r²SCAN+U gives F6K2MoTl (P21/c) an effective density of valence states at 300 K of 2.1e+20 per cm³, a distance to the next valence band of its spin of 0.00 eV and a distance to the valence top of the other spin of 1.74 eV.
r²SCAN+rVV10 predicts that Pb7SnTe8 (Fm-3m) has an electrons per atom (filled shells, Te 5s) of 1.8, a band centre from the valence band top (filled shells, Te 5s) of -11.13 eV, an electrons per atom (filled shells, Te 5p) of 4.4 and a band centre from the valence band top (filled shells, Te 5p) of -2.48 eV.
r2SCAN gives BaCu6Ge2S8 (Pbcm) a formation energy of -0.6 eV/atom.
r2SCAN gives Al8La3Pd3 (Immm) a volume of 20 Å³/atom.